DFT results

the reaction H2* → 2 H* on Ru(0001) precovered with 5.9 C2H5 per nm², 1.02 nm² cell; optB88-vdW//rev-vdW-DF2 (remark: the same calculation in rev-vdW-DF2 missed its lab check on clean surfaces' barriers; getting through the layer probably has a higher barrier; no saddle, as the path falls straight to the products); maximum energy along the proposed path relative to the separately adsorbed products: 0.93 eV; peak energy of the proposed reaction pathway with respect to the gaseous reactant: -0.05 eV